Computed values

At the HSE06-D3(BJ)//r2SCAN+rVV10 level, the reaction Hf(OiPr)4 → Hf(OiPr)3* + OiPr* (Hf(OiPr)4 = tetraisopropoxohafnium) on OH-terminated a-MoO$_3$ (4.1 OH/nm²) as a model for molybdenum native oxide (1.46 nm² cell) (remark: r2SCAN+rVV10 missed its lab check on barriers; from a constrained structure, not a true saddle; one patch of a glass that a learned potential made) shows a transition-state energy (relative to the separated reactants) of -1.36 eV.

At the rev-vdW-DF2//r2SCAN+rVV10 level, the reaction [C4H12NSi]* + Ru(acac)2(CO)2 → [C4H12NSi]Ru(acac)2(CO)* + CO (Ru(acac)2(CO)2 = bis(acetylacetonato)dicarbonylruthenium) at a full inhibitor layer of bis(dimethylamino)dimethylsilane (bound by SiMe2(NMe2)2 + H* → SiC4H12N* + C2H7N; 2.1 per nm²), less one molecule per cell, on OH-terminated amorphous SiO$_2$ (4.1 OH nm⁻²) (1.45 nm² cell) (remark: not checked against measurements; one patch of a glass that a learned potential made; the reference layer relaxed to a lower form; the slab has a lower form) shows a transition-state energy (relative to the separated reactants) of 1.42 eV, an activation barrier (from the adsorbed state) of 2.37 eV, a reaction energy (from the separated reactants to the adsorbed products) of 0.54 eV and a reaction energy (from the separated reactants to the separated products) of 0.54 eV.

At the r2SCAN+rVV10 level, the reaction O-H* + HfCl4 → O-HfCl3* + HCl on β-Si3N4(0001) with 6.0 OH and 6.0 NH per nm² (1.50 nm² cell) (remark: this method missed its lab check on barriers; a lower path may exist; the slab has a lower form) shows a transition-state energy (relative to the separated reactants) of 0.10 eV.

According to optB88-vdW//r2SCAN+rVV10, the reaction O-H* + HfCl4 → O-HfCl3* + HCl at a full inhibitor layer of acetylacetone (enol) (bound by Hacac + OH* → C5H7O2* + H2O; 2.0 per nm²), less one molecule per cell, on OH-terminated amorphous TiO$_2$ (4.1 OH nm⁻²) (1.46 nm² cell) (remark: not checked against measurements; one patch of a glass that a learned potential made) has a transition-state energy (relative to the separated reactants) of -0.87 eV, an activation barrier (from the adsorbed state) of 0.77 eV, a shift of the transition-state energy by the inhibitor (inhibited less uninhibited surface, each at its best site) of 0.51 eV, a reaction energy (from the separated reactants to the adsorbed products) of -1.47 eV and a reaction energy (from the separated reactants to the separated products) of -1.03 eV.

At the optB88-vdW//r2SCAN+rVV10 level, the reaction Ru(tmm)(CO)3 → C7H5O3Ru* + H* (by C-H scission; Ru(tmm)(CO)3 = tricarbonyl(trimethylenemethane)ruthenium) at a full inhibitor layer of aniline (bound by aniline → C6H6N* + ½ H2; 2.0 per nm²) on bare (0001) face of cobalt (1.47 nm² cell) (remark: not checked against measurements; the inhibitors move aside, over an unknown barrier; the top may be a constrained point on the way into the layer) shows a transition-state energy (relative to the separated reactants) of 0.07 eV and a shift of the transition-state energy by the inhibitor (inhibited less uninhibited surface, each at its best site) of 2.04 eV.

According to optB88-vdW//r2SCAN+rVV10, the reaction Ta(NtBu)(NMe2)3 → Ta(NtBu)(NMe2)2* + NMe2* (Ta(NtBu)(NMe2)3 = (tert-butylimido)tris(dimethylamido)tantalum) at a full inhibitor layer of aniline (bound by aniline → C6H6N* + ½ H2; 2.0 per nm²), less one molecule per cell, on bare (110) face of tungsten (1.48 nm² cell) (remark: not checked against measurements; an unconfirmed saddle) has a transition-state energy (relative to the separated reactants) of -1.94 eV, an activation barrier (from the adsorbed state) of 0.20 eV and a shift of the transition-state energy by the inhibitor (inhibited less uninhibited surface, each at its best site) of 1.77 eV.

According to optB88-vdW//r2SCAN+rVV10, the reaction O-H* + WF6 → O-WF5* + HF at a full inhibitor layer of bis(dimethylamino)dimethylsilane (bound by SiMe2(NMe2)2 + H* → SiC4H12N* + C2H7N; 1.8 per nm²) on OH-terminated amorphous Al$_2$O$_3$ (7.2 OH nm⁻²) (1.11 nm² cell) (remark: not checked against measurements; one patch of a glass that a learned potential made; the slab has a lower form; the top may be a constrained point on the way into the layer) has a transition-state energy (relative to the separated reactants) of 0.07 eV and a shift of the transition-state energy by the inhibitor (inhibited less uninhibited surface, each at its best site) of 0.70 eV.

According to rev-vdW-DF2//r2SCAN+rVV10, the reaction HfCl4 → HfCl3* + Cl* at a full inhibitor layer of bis(dimethylamino)dimethylsilane (bound by SiMe2(NMe2)2 → SiC6H17N2* + ½ H2; 1.9 per nm²) on bare (0001) face of ruthenium (1.57 nm² cell) (remark: not checked against measurements; an unconfirmed saddle; the inhibitors move aside, over an unknown barrier) has a transition-state energy (relative to the separated reactants) of -0.31 eV, an activation barrier (from the adsorbed state) of 0.32 eV and a shift of the transition-state energy by the inhibitor (inhibited less uninhibited surface, each at its best site) of 2.02 eV.

At the rev-vdW-DF2//r2SCAN+rVV10 level, the reaction O-[C3H9Si]* + MoCl5 → O-MoCl4* + [C3H9Si]Cl at a full inhibitor layer of (dimethylamino)trimethylsilane (bound by SiMe3(NMe2) + H* → SiC3H9* + C2H7N; 3.0 per nm²) on hydroxylated m-ZrO$_2$(-111) with 4.5 bridging OH/nm² (1.33 nm² cell) (remark: not checked against measurements; a higher saddle may lie on the way; a surface atom is drawn up, over an unknown barrier; an unconfirmed saddle; other bonds change too) shows a transition-state energy (relative to the separated reactants) of 0.28 eV and an activation barrier (from the adsorbed state) of 0.66 eV.

According to r2SCAN on r2SCAN+rVV10 geometries, the reaction Si-O + HBr → Si-Br + H-O of one molecule with one Si-O bond in organosilicate glass (SiCOH) with one methyl group to each Si (modelled as Si22C22O33H66) (at one 1.64 Å bond picked for a low transition state, with the attacked Si bonded to O at 1.61, O at 1.64, O at 1.64 and C at 1.84 Å, and the leaving O to 2 Si at an angle of 127° to the bond) (remark: barely checked against measurements; the glass is a bond-switching model; probably about 0.2 eV too low, to judge by coupled cluster on molecules) has a transition-state energy (relative to the free gas and the empty glass) of 1.17 eV and an activation barrier (from the molecule's lowest state beside the bond) of 1.40 eV.

At the r2SCAN+rVV10 level, the reaction Si-O + H2O → Si-OH + H-O of one molecule with one Si-O bond in porous low-k organosilicate glass (SiCOH) with two methyl groups per three Si atoms (simulated as Si$_{27}$C$_{18}$O$_{45}$H$_{54}$) (lowest found in a search over such bonds) (remark: barely checked against measurements; the glass is a bond-switching model; probably about 0.2 eV too low, to judge by coupled cluster on molecules) shows a transition-state energy (relative to the free gas and the empty glass) of 0.94 eV.

At the r2SCAN+rVV10 level, the reaction Si-N + NH3 → Si-NH2 + H-N of one molecule with one Si-N bond in hydrogenated amorphous silicon carbonitride (a-SiCN:H, 39 at.% H, Si$_{36}$N$_{22}$C$_{28}$H$_{54}$ cell) (at one 1.72 Å bond picked as typical, with the attacked Si bonded to 3 N and 1 C, and the leaving N to 1 H and 2 Si at angles of 118° and 128° to the bond) (remark: barely checked against measurements; the glass is a bond-switching model; other bonds change too; probably about 0.2 eV too low, to judge by coupled cluster on molecules; the highest of 2 saddles) shows a transition-state energy (relative to the free gas and the empty glass) of 2.94 eV and an activation barrier (from the molecule's lowest state beside the bond) of 2.65 eV.

According to rev-vdW-DF2//r2SCAN+rVV10, the reaction Hf(NMe2)4 → HfC8H24N4(H)* (in which the surface's O-H bond parts, with what it took from the surface in brackets; Hf(NMe2)4 = tetrakis(dimethylamido)hafnium) at a full inhibitor layer of methanethiol (bound by MeSH + OH* → CH3S* + H2O; 3.3 per nm²) on OH-terminated amorphous HfO$_2$ (6.7 OH nm⁻²) (1.19 nm² cell) (remark: not checked against measurements; from a constrained structure, not a true saddle; one patch of a glass that a learned potential made) has a transition-state energy (relative to the separated reactants) of -1.09 eV and a shift of the transition-state energy by the inhibitor (inhibited less uninhibited surface, each at its best site) of 0.79 eV.

At the r2SCAN+rVV10 level, the reaction [C5H4N]* + Hf(MeCp)2Me(OMe) → Me* + [C5H4N]Hf(MeCp)2(OMe)* (Hf(MeCp)2Me(OMe) = methoxo(methyl)bis(methylcyclopentadienyl)hafnium) at a full inhibitor layer of pyridine (bound by pyridine → C5H4N* + ½ H2; 4.7 per nm²) on bare (111) face of copper (1.48 nm² cell) (remark: not checked against measurements; from a constrained structure, not a true saddle) shows a transition-state energy (relative to the separated reactants) of 5.23 eV and an activation barrier (from the adsorbed state) of 5.95 eV.

According to optB88-vdW//r2SCAN+rVV10, the reaction [C5H9O2]* + Ru(tmm)(CO)3 → [C5H9O2]Ru(tmm)(CO)2* + CO (Ru(tmm)(CO)3 = tricarbonyl(trimethylenemethane)ruthenium) at a full inhibitor layer of pivalic acid (bound by tBuCOOH → C5H9O2* + ½ H2; 3.9 per nm²), less one molecule per cell, on bare TiN(100) surface (1.78 nm² cell) (remark: not checked against measurements; from a constrained structure, not a true saddle) has a transition-state energy (relative to the separated reactants) of 5.20 eV and an activation barrier (from the adsorbed state) of 5.78 eV.

According to PBE0-D3(BJ) on r2SCAN+rVV10 geometries, the reaction Sc-O + H2O → Sc-OH + H-O of one molecule with one Sc-O bond in amorphous phase of Sc$_2$O$_3$ (lowest found in a search over such bonds) (remark: barely checked against measurements; a learned potential made the glass; probably about 0.2 eV too low, to judge by coupled cluster on molecules; the search is unsure in glasses with a metal; the molecule may have easier ways to react; the attacked bond doesn't fully break) has a transition-state energy (relative to the free gas and the empty glass) of -0.05 eV.

At the optB88-vdW//r2SCAN+rVV10 level, the reaction MoF6 → MoF5* + F* on Cu2O(100) with 5.6 bridging OH per nm² (a model of copper's native oxide) (1.43 nm² cell) (remark: r2SCAN+rVV10 missed its lab check on barriers; a spin crossing wasn't calculated) shows a transition-state energy (relative to the separated reactants) of -0.48 eV.

According to r2SCAN on r2SCAN+rVV10 geometries, the reaction Si-N + HF → Si-F + H-N of one molecule with one Si-N bond in silicon-rich hydrogenated amorphous silicon nitride (SiN:H) with 13% H (modelled as Si52N56H16) (at one 1.79 Å bond picked for a low product, with the attacked Si bonded to 3 N and 1 Si, and the leaving N to 3 Si at angles of 111° and 128° to the bond) (remark: barely checked against measurements; the glass is a bond-switching model; probably about 0.2 eV too low, to judge by coupled cluster on molecules; the highest of 2 saddles) has a transition-state energy (relative to the free gas and the empty glass) of 0.29 eV and an activation barrier (from the molecule's lowest state beside the bond) of 0.40 eV.

According to rev-vdW-DF2//r2SCAN+rVV10, the reaction SiH2(g) + NH2* → NH(SiH3)* (insertion in a surface bond) at a surface Ga atom on GaN(0001) surface with spectator H adatoms away from the reaction site (H on three top atoms in four, a neighbouring Ga bears H, 1.05 nm² cell) (remark: not checked against measurements; a higher saddle may lie on the way; a structure isn't fully relaxed; the surface rearranged as it relaxed) has a transition-state energy (relative to the separated reactants) of -0.59 eV.

At the RPBE//r2SCAN+rVV10 level, the reaction Mo(NtBu)2(NMe2)2 → Mo(NtBu)(NMe2)2* + NtBu* (Mo(NtBu)2(NMe2)2 = bis(tert-butylimido)bis(dimethylamido)molybdenum) on bare C54-TiSi$_2$(001) slab (1.57 nm² cell) (remark: r2SCAN+rVV10 missed its lab check on barriers; a lower path may exist; other bonds change too; the slab has a lower form) shows a transition-state energy (relative to the separated reactants) of 0.23 eV.